DFT results

r2SCAN meta-GGA predicts that an In atom (bonded to 4 O; to 5 O without the defect; 2.71 Å from the defect) at an O vacancy (charge +2; the missing O was bonded to 4 In; nearest metals In at 2.6 Å, In at 2.7 Å, In at 2.7 Å, In at 2.8 Å and Zn at 3.4 Å) in amorphous oxide of In and Zn in the atomic ratio 1:1 (remark: not checked against measurements; a learned potential made the glass; includes a lasting rearrangement of the glass; without the cell's charged background, about 0.2 eV higher per unit of positive charge; with the core hole its sign may differ) has an initial-state In 1s core-level shift (CLS) from the mean In binding energy in the defect-free film of 0.54 eV and an initial-state In 1s core-level binding energy shift relative to the same atom in the defect-free structure of 0.06 eV.
r2SCAN meta-GGA gives an In atom (with a share of the trapped electrons; neighbours O at 2.11, 2.18 and 2.20 Å; nearest metal Zn at 2.90 Å; 1.57 Å from the defect) at an O vacancy (charge 0; the missing O was bonded to 2 In and 2 Zn; nearest metals In at 1.6 Å, Zn at 1.9 Å, In at 2.2 Å, Zn at 2.7 Å and In at 3.8 Å) in amorphous oxide of In and Zn in the atomic ratio 5:1 (remark: not checked against measurements; a learned potential made the glass; it may ionize in a larger cell; with the core hole its sign may differ) an initial-state In 1s core-level shift (CLS) from the mean In binding energy in the defect-free film of 0.57 eV and an initial-state In 1s core-level binding energy shift relative to the same atom in the defect-free structure of 0.67 eV.
r2SCAN meta-GGA predicts that an In atom (bonded to 6 O; 2.91 Å from the defect) at interstitial H (charge -1; as H on metal; nearest metals Ga at 1.5 Å, Ga at 2.6 Å, Ga at 2.6 Å, In at 2.9 Å and Zn at 3.2 Å) in amorphous mixed oxide of indium, gallium and zinc in the atomic proportions 1:4:1 (remark: not checked against measurements; a learned potential made the glass; usually not the lowest form at this charge; includes a lasting rearrangement of the glass; without the cell's charged background, about 0.2 eV higher per unit of positive charge; with the core hole its sign may differ) has an initial-state In 1s core-level shift (CLS) from the mean In binding energy in the defect-free film of -0.11 eV and an initial-state In 1s core-level binding energy shift relative to the same atom in the defect-free structure of -0.01 eV.
r2SCAN meta-GGA gives an In atom (neighbours O at 2.07, 2.15, 2.15, 2.17, 2.20 and 2.23 Å; nearest metal Zn at 2.86 Å) in amorphous In-Ga-Zn oxide (In:Ga:Zn = 2:1:1) (defect-free, quenched sample 8) (remark: not checked against measurements; a learned potential made the glass) an initial-state In 1s core-level shift (CLS) from the mean In binding energy in the defect-free film of -0.63 eV.
r2SCAN meta-GGA predicts that an In atom (bonded to 4 O and 1 H; to 5 O without the defect; 1.94 Å from the defect) at interstitial H (charge -1; as H on metal; nearest metals In at 1.9 Å, In at 1.9 Å, Ga at 2.3 Å, In at 3.2 Å and Ga at 3.3 Å) in amorphous oxide of In and Ga in the atomic ratio 2:1 (remark: not checked against measurements; a learned potential made the glass; usually not the lowest form at this charge; without the cell's charged background, about 0.2 eV higher per unit of positive charge; with the core hole its sign may differ) has an initial-state In 1s core-level shift (CLS) from the mean In binding energy in the defect-free film of 0.40 eV and an initial-state In 1s core-level binding energy shift relative to the same atom in the defect-free structure of 0.29 eV.
r2SCAN meta-GGA predicts that an In atom (bonded to 4 O and 1 H; to 4 O without the defect; 1.87 Å from the defect) at an O vacancy holding two H (charge +2; as one H on metal and a hydroxyl; the missing O was bonded to 2 In and 1 Ga; nearest metals Ga at 1.8 Å, In at 2.1 Å, In at 2.5 Å, Ga at 2.9 Å and Zn at 3.1 Å) in amorphous mixed oxide of indium, gallium and zinc in the atomic proportions 2:3:1 (remark: not checked against measurements; a learned potential made the glass; without the cell's charged background, about 0.2 eV higher per unit of positive charge; with the core hole its sign may differ) has an initial-state In 1s core-level shift (CLS) from the mean In binding energy in the defect-free film of 0.93 eV and an initial-state In 1s core-level binding energy shift relative to the same atom in the defect-free structure of 0.95 eV.
r2SCAN meta-GGA predicts that an In atom (neighbours O at 2.11, 2.14, 2.18, 2.20, 2.29 and 2.36 Å; nearest metal Ga at 2.96 Å) in amorphous mixed oxide of indium, gallium and zinc in the atomic proportions 3:2:1 (defect-free, quenched sample 5) (remark: not checked against measurements; a learned potential made the glass) has an initial-state In 1s core-level shift (CLS) from the mean In binding energy in the defect-free film of 0.09 eV.
r2SCAN meta-GGA gives an In atom (neighbours O at 2.07, 2.14, 2.14, 2.17 and 2.26 Å; nearest metal In at 3.25 Å; 2.89 Å from the defect) at interstitial H (charge +1; as a hydroxyl; nearest metals Ga at 2.7 Å, In at 2.7 Å, In at 2.8 Å, In at 2.9 Å and In at 3.0 Å) in amorphous mixed oxide of indium, gallium and zinc in the atomic proportions 4:1:1 (remark: not checked against measurements; a learned potential made the glass; includes a lasting rearrangement of the glass; without the cell's charged background, about 0.2 eV higher per unit of positive charge; with the core hole its sign may differ) an initial-state In 1s core-level shift (CLS) from the mean In binding energy in the defect-free film of 0.67 eV and an initial-state In 1s core-level binding energy shift relative to the same atom in the defect-free structure of 0.47 eV.
r2SCAN meta-GGA predicts that an In atom (bonded to 6 O; 3.40 Å from the defect) at an O vacancy with one H 4.4 Å away (charge +1; as H on metal; the missing O was bonded to 2 Ga and 1 Zn; the metals nearest to the vacant site are Ga at 1.8 Å, Ga at 2.0 Å, Zn at 2.7 Å, Zn at 2.9 Å and Zn at 3.2 Å) in amorphous InGaZnO4 cooled from the melt at 3 K/ps (remark: not checked against measurements; a learned potential made the glass; without the cell's charged background, about 0.2 eV higher per unit of positive charge; with the core hole its sign may differ) has an initial-state In 1s core-level shift (CLS) from the mean In binding energy in the defect-free film of -0.13 eV and an initial-state In 1s core-level binding energy shift relative to the same atom in the defect-free structure of 0.03 eV.
r2SCAN meta-GGA predicts that an In atom (bonded to 5 O; 3.74 Å from the defect) at an O vacancy with one H 4.0 Å away (charge -1; as H on metal; the missing O was bonded to 2 In and 2 Zn; the metals nearest to the vacant site are Ga at 1.6 Å, In at 1.6 Å, Zn at 2.1 Å, Ga at 3.2 Å and Zn at 3.4 Å) in amorphous mixed oxide of indium, gallium and zinc in the atomic proportions 3:1:1 (remark: not checked against measurements; a learned potential made the glass; it may ionize in a larger cell; metals trap two of the electrons, and in HSE06 such forms are almost never as stable as charge +1; without the cell's charged background, about 0.2 eV higher per unit of positive charge; with the core hole its sign may differ) has an initial-state In 1s core-level shift (CLS) from the mean In binding energy in the defect-free film of -0.18 eV and an initial-state In 1s core-level binding energy shift relative to the same atom in the defect-free structure of -0.02 eV.
r2SCAN meta-GGA gives an In atom (bonded to 6 O; to 5 O without the defect; 2.70 Å from the defect) at interstitial H (charge +1; as a hydroxyl; nearest metals Zn at 2.3 Å, In at 2.6 Å, In at 2.7 Å, In at 2.7 Å and In at 2.8 Å) in amorphous oxide of In and Zn in the atomic ratio 2:1 (remark: not checked against measurements; a learned potential made the glass; the structure isn't a minimum in HSE06; without the cell's charged background, about 0.2 eV higher per unit of positive charge; with the core hole its sign may differ) an initial-state In 1s core-level shift (CLS) from the mean In binding energy in the defect-free film of 0.07 eV and an initial-state In 1s core-level binding energy shift relative to the same atom in the defect-free structure of 0.01 eV.
r2SCAN meta-GGA gives an In atom (bonded to 5 O; 3.68 Å from the defect) at an O vacancy (charge +2; the missing O was bonded to 2 In and 2 Zn; nearest metals Zn at 2.3 Å, In at 2.3 Å, In at 2.3 Å, Zn at 2.8 Å and Zn at 3.2 Å) in amorphous In-Ga-Zn oxide (In:Ga:Zn = 1:1:2) (remark: not checked against measurements; a learned potential made the glass; without the cell's charged background, about 0.2 eV higher per unit of positive charge; with the core hole its sign may differ) an initial-state In 1s core-level shift (CLS) from the mean In binding energy in the defect-free film of 0.02 eV and an initial-state In 1s core-level binding energy shift relative to the same atom in the defect-free structure of 0.12 eV.